Calculated properties

Q: What does r2SCAN meta-GGA give for LiAlH4 (I41/a)?
A: The first-stage gravimetric H₂ release capacity is 5.31 %.